With HSE06 on r2SCAN geometries, we obtain for an In atom (with a share of the trapped electrons; neighbours O at 2.14, 2.25, 2.26, 2.29 and 2.46 Å; nearest metal Zn at 2.69 Å; 1.94 Å from the defect) at an O vacancy (charge 0; the missing O was bonded to 1 In and 3 Zn; nearest metals Zn at 1.6 Å, Zn at 1.8 Å, In at 1.9 Å, Zn at 2.5 Å and Ga at 3.3 Å) in am-InGaZnO<sub>4</sub> (remark: such values missed their lab check, which had only other elements; a learned potential made the glass) a ¹¹⁵In quadrupole coupling C_Q (eQV_zz/h) of -240 MHz and a quadrupolar asymmetry of 0.60.

Calculations on an In atom (bonded to 6 O at 2.06 to 2.37 Å) in In-Ga-Zn oxide (amorphous, 5:1:3 metal atomic ratio) (defect-free, quenched sample 3) with LAK on r2SCAN geometries (remark: such values missed their lab check, which had only other elements; a learned potential made the glass) yield a ¹¹⁵In quadrupole coupling C_Q (eQV_zz/h) of 238 MHz.